DFT results

Pt impurity in orthorhombic iridium monosilicide (IrSi) in #62 (rich limits set by the pure elements or spontaneous vacancies, ignoring other compounds) was studied in DFT (r2SCAN) (remark: this method missed its lab check; this route is in doubt), where its activation energy for Ir-vacancy-mediated diffusion at equilibrium under Ir-rich conditions, referenced to the most stable site equals 4.88 eV, its equilibrium E_a for Si-vacancy-assisted diffusion from the ground-state site, Ir-rich equals 4.14 eV, its equilibrium E_a for Ir-vacancy-assisted diffusion from the ground-state site, Si-rich equals 3.42 eV and its activation energy for Si-vacancy-mediated diffusion at equilibrium under Si-rich conditions, referenced to the most stable site equals 8.53 eV. Within DFT (r2SCAN), Ga impurity in tetragonal iridium(IV) oxide (IrO2) in #136 (rich limits set by the pure elements or spontaneous vacancies, ignoring other compounds) (remark: this method missed its lab check) is found to have an activation energy for Ir-vacancy-mediated diffusion at equilibrium under Ir-rich conditions, referenced to the most stable site of 8.70 eV and an equilibrium E_a for Ir-vacancy-assisted diffusion from the ground-state site, O-rich of 5.84 eV.